Relaxed structures from a DFT study of Ag on Zn's site next to Li on Zn's site in ZnO (P63mc)

They can include metastable forms, forms that only their symmetry keeps from distorting, and reference structures, such as a clean host or a free molecule. Many lattices were held, and may come from another functional. Learned potentials proposed many of the starting structures, and made any amorphous part.

A supercell with the defect (1 Ag, 1 Li, 70 O and 68 Zn atoms, net moment 2 μB), relaxed in HSE06:
140
Lattice="0 11.2078 -5.2115 8.0885 -8.4059 -5.2115 -8.0885 -8.4059 -5.2115" pbc="T T T"
O 0.001 -3.747 -13.65
O 0 -9.341 -13.648
Zn -0.001 -7.48 -13.028
Zn -1.623 -4.67 -13.02
Zn 1.621 -4.678 -13.02
Zn -3.193 -1.892 -12.964
Zn 0.015 -1.883 -13.018
Zn 3.237 -1.881 -13.022
O -1.602 -10.287 -11.057
O 1.622 -10.289 -11.064
O 3.236 -7.471 -11.059
O 0.002 -13.086 -11.047
O -3.233 -7.47 -11.041
O -0.001 -7.474 -11.049
O -1.624 -4.67 -11.047
O 1.619 -4.669 -11.042
O -3.234 -1.871 -11.044
O 0.004 -1.864 -11.042
O 3.236 -1.87 -11.041
O -1.591 0.926 -11.037
O 1.628 0.928 -11.046
O 4.843 0.928 -11.046
O -4.85 0.954 -10.987
Zn -0.007 -14.948 -10.416
Zn -1.609 -12.149 -10.421
Zn 1.624 -12.147 -10.431
Zn 0.021 -9.348 -10.436
Zn -1.611 -6.53 -10.423
Zn 1.623 -6.543 -10.431
Zn -3.249 -3.704 -10.421
Zn -0.008 -3.734 -10.43
Zn 3.236 -3.735 -10.412
Li -4.85 -1.014 -10.4
Zn -1.653 -0.956 -10.416
Zn 1.617 -0.938 -10.412
Zn 4.855 -0.937 -10.411
Zn -6.515 1.862 -10.408
Zn -3.189 1.861 -10.405
Zn 0.019 1.867 -10.412
Zn 3.236 1.872 -10.418
Zn 6.453 1.866 -10.412
O -3.045 -9.312 -8.46
O 0.052 -9.339 -8.454
O 3.233 -9.337 -8.461
O -4.852 -0.934 -8.457
O 1.625 4.677 -8.451
O 4.849 4.674 -8.451
O -1.605 -12.158 -8.445
O 1.624 -12.154 -8.446
O -4.853 -6.577 -8.43
O -1.599 -6.532 -8.443
O 1.623 -6.535 -8.449
O 4.846 -6.534 -8.449
O -6.467 -3.752 -8.438
O -3.238 -3.753 -8.438
O 0.001 -3.737 -8.449
O 3.235 -3.724 -8.425
O 6.469 -3.733 -8.448
O -1.617 -0.935 -8.437
O 1.62 -0.931 -8.427
O 4.85 -0.931 -8.426
O -6.472 1.865 -8.446
O -3.231 1.867 -8.443
O 0.003 1.873 -8.436
O 3.236 1.874 -8.44
O 6.468 1.87 -8.436
O -4.852 4.659 -8.439
O -1.616 4.661 -8.438
Ag -4.863 -10.207 -7.875
Zn -6.435 -1.859 -7.854
Zn -3.269 -1.86 -7.854
Zn -1.507 -10.315 -7.79
Zn 1.647 -10.289 -7.816
Zn 4.821 -10.289 -7.816
Zn 0.014 -7.478 -7.821
Zn 3.235 -7.477 -7.827
Zn -3.203 -7.444 -7.802
Zn -4.853 -4.682 -7.819
Zn -1.617 -4.66 -7.816
Zn 1.611 -4.673 -7.832
Zn 4.86 -4.672 -7.833
Zn -0.011 -1.871 -7.829
Zn 3.234 -1.857 -7.802
Zn 6.481 -1.868 -7.826
Zn -4.852 0.891 -7.843
Zn -1.615 0.926 -7.815
Zn 1.619 0.941 -7.814
Zn 4.852 0.941 -7.812
Zn -3.236 3.729 -7.807
Zn 0.007 3.739 -7.808
Zn 3.236 3.74 -7.805
Zn -1.629 6.526 -7.807
Zn 1.581 6.518 -7.753
O -3.24 -1.884 -5.853
O -6.477 -7.482 -5.834
O -3.228 -7.484 -5.833
O 0.005 -7.476 -5.839
O 3.236 -7.471 -5.844
O 6.467 -7.477 -5.839
O -4.852 -4.693 -5.838
O -1.618 -4.682 -5.836
O 1.614 -4.67 -5.846
O 4.858 -4.67 -5.846
O -0.019 -1.883 -5.85
O 3.233 -1.849 -5.792
O -1.616 0.932 -5.837
O 1.615 0.94 -5.834
O -3.235 3.738 -5.829
O 0.008 3.739 -5.836
O 3.236 3.724 -5.832
O -1.62 6.544 -5.831
O 1.62 6.537 -5.833
O -0.024 9.333 -5.827
Zn 3.236 -3.744 -5.284
Zn -4.853 -6.554 -5.205
Zn -1.61 -6.542 -5.204
Zn 1.62 -6.539 -5.215
Zn 4.852 -6.539 -5.216
Zn -3.24 -3.742 -5.22
Zn -0.008 -3.743 -5.21
Zn -4.853 -0.94 -5.239
Zn -1.639 -0.942 -5.224
Zn 1.569 -0.923 -5.238
Zn 4.894 -0.927 -5.238
Zn -3.24 1.863 -5.22
Zn -0.007 1.879 -5.211
Zn 3.234 1.87 -5.204
Zn -1.609 4.674 -5.217
Zn 1.633 4.704 -5.21
Zn 0.038 7.451 -5.205
O 3.242 -3.812 -3.277
O 1.41 -0.887 -3.259
O -3.24 -3.748 -3.235
O -0.008 -3.749 -3.234
O -1.677 -0.931 -3.243
O -0.025 1.883 -3.232
Zn -0.112 -1.902 -2.582
Zn -1.632 0.929 -2.611
Zn 1.579 0.965 -2.592
Zn -0.001 3.752 -2.604

A supercell with the defect (1 Ag, 1 Li, 70 O and 68 Zn atoms), relaxed in HSE06:
140
Lattice="0 11.2078 -5.2115 8.0885 -8.4059 -5.2115 -8.0885 -8.4059 -5.2115" pbc="T T T"
O 0.002 -9.343 -13.654
O -0.012 -3.732 -13.65
Zn -0.014 -7.486 -13.015
Zn -1.619 -4.682 -13.024
Zn 1.614 -4.644 -13.008
Zn -3.203 -1.92 -13.044
Zn 0 -1.863 -13.027
Zn 3.236 -1.859 -13.027
O -0.001 -13.054 -11.064
O 3.236 -7.456 -11.059
O -0.022 -1.853 -11.052
O -3.279 -1.814 -11.102
O 1.624 0.932 -11.06
O 4.848 0.931 -11.059
O -1.639 -10.262 -11.041
O 1.608 -10.266 -11.048
O -3.246 -7.5 -11.016
O -0.019 -7.466 -11.039
O -1.645 -4.662 -11.048
O 1.607 -4.653 -11.032
O 3.236 -1.861 -11.047
O -1.607 0.946 -11.03
O -4.853 1.235 -10.903
Zn -0.029 -14.906 -10.421
Zn -1.623 -12.134 -10.444
Zn 1.619 -12.131 -10.43
Zn -0.008 -9.339 -10.427
Zn -1.637 -6.53 -10.415
Zn 1.614 -6.538 -10.444
Zn -3.259 -3.669 -10.448
Zn -0.026 -3.722 -10.432
Zn 3.236 -3.728 -10.422
Zn -1.673 -0.938 -10.425
Zn 1.604 -0.935 -10.431
Zn 4.868 -0.935 -10.431
Zn 0.023 1.865 -10.411
Zn 3.236 1.858 -10.418
Zn 6.448 1.865 -10.411
Zn -6.574 1.965 -10.354
Zn -3.132 1.965 -10.353
Li -4.852 -1.05 -10.287
O -1.62 -12.151 -8.463
O 3.236 -9.342 -8.464
O 1.61 -6.554 -8.461
O 4.862 -6.554 -8.461
O -6.461 -3.729 -8.464
O -3.244 -3.729 -8.465
O -0.021 -3.735 -8.454
O 6.493 -3.735 -8.454
O 1.61 -0.939 -8.453
O 4.861 -0.939 -8.453
O 1.623 4.643 -8.47
O 4.849 4.643 -8.47
O 1.616 -12.143 -8.447
O -3.244 -9.418 -8.373
O 0.001 -9.346 -8.444
O -4.852 -6.561 -8.429
O -1.641 -6.56 -8.435
O 3.236 -3.74 -8.438
O -4.853 -0.924 -8.418
O -1.618 -0.937 -8.444
O 3.236 1.845 -8.435
O -6.493 1.889 -8.4
O -3.213 1.89 -8.399
O 0.015 1.858 -8.432
O 6.457 1.858 -8.432
O -4.853 4.676 -8.436
O -1.604 4.674 -8.438
Zn 1.595 -4.682 -7.872
Zn 4.877 -4.682 -7.872
Zn -1.583 -10.298 -7.796
Zn 1.627 -10.272 -7.829
Zn 4.845 -10.272 -7.828
Zn -3.252 -7.515 -7.796
Zn -0.008 -7.476 -7.822
Zn 3.236 -7.477 -7.839
Zn -4.853 -4.673 -7.83
Zn -1.642 -4.675 -7.834
Zn -6.445 -1.853 -7.829
Zn -3.259 -1.854 -7.828
Zn -0.005 -1.87 -7.815
Zn 3.236 -1.855 -7.849
Zn 6.477 -1.87 -7.815
Zn -4.853 0.92 -7.846
Zn -1.603 0.92 -7.803
Zn 1.621 0.913 -7.789
Zn 4.85 0.913 -7.789
Zn 0.003 3.724 -7.813
Zn 3.236 3.713 -7.82
Zn -3.23 3.762 -7.796
Zn -1.616 6.543 -7.815
Zn 1.586 6.486 -7.833
Ag -4.85 -10.702 -7.463
O 3.236 -7.486 -5.855
O 1.593 -4.692 -5.893
O 4.88 -4.692 -5.893
O -1.615 -4.648 -5.853
O 3.236 -1.861 -5.868
O 1.663 6.591 -5.89
O -0.001 -7.479 -5.841
O 6.473 -7.479 -5.841
O -6.495 -7.411 -5.826
O -3.21 -7.412 -5.826
O -4.853 -4.656 -5.847
O -3.224 -1.86 -5.836
O 0.023 -1.857 -5.83
O -1.598 0.94 -5.827
O 1.63 0.906 -5.805
O 0.028 3.744 -5.836
O 3.236 3.735 -5.846
O -3.224 3.753 -5.82
O -1.594 6.553 -5.84
O -0.01 9.352 -5.819
Zn 3.236 -3.754 -5.409
Zn -4.853 -6.52 -5.208
Zn -1.589 -6.5 -5.209
Zn 1.622 -6.548 -5.239
Zn 4.849 -6.547 -5.239
Zn -3.236 -3.725 -5.219
Zn 0.006 -3.729 -5.232
Zn 1.645 -0.96 -5.154
Zn 4.827 -0.96 -5.154
Zn -4.852 -0.924 -5.241
Zn -1.608 -0.933 -5.214
Zn -3.23 1.867 -5.232
Zn 0.02 1.876 -5.203
Zn 3.236 1.878 -5.197
Zn -1.59 4.684 -5.22
Zn 1.642 4.737 -5.236
Zn 0.057 7.467 -5.214
O 3.236 -3.856 -3.455
O 0.004 -3.745 -3.252
O -3.232 -3.737 -3.235
O 1.628 -1.01 -3.163
O -1.617 -0.94 -3.232
O 0.025 1.847 -3.224
Zn -0.032 -1.892 -2.585
Zn -1.608 0.93 -2.611
Zn 1.635 0.891 -2.585
Zn 0.025 3.731 -2.622
